Computed values

| Crystal | Symmetry | System | Functional | Result | experiment |
|---|---|---|---|---|---|
| tetragonal Mn6SiSnC2 | #123 | +1.2% isotropic strain within the (001) plane | PBEsol | strain perpendicular to the (001) plane -0.594 % | - |
| NiFe | Pm-3m | - | LDA | electronic DOS in a window of about ±0.2 eV centered on the Fermi energy 1.585 states/eV per atom; average vF 2.477 10⁵ m/s; spin polarisation in the vicinity of the Fermi level -80.41 %; max. atomic spin moment ms 2.526 μ_B | Fe0.5Ni0.5 (alloy, Fm-3m): ordered moment 2.54 μB (single crystal, for Fe, 300 K, disordered, neutron scattering) |
| tetragonal Ca3Cu2O4Cl2 | #139 | - | PBEsol | V/N 14.0 Å3/atom | - |
| monoclinic Mo4S3Te5 | #6 | +3% isotropic strain within the (001) plane | LDA | computed direct band gap 0.770 eV | - |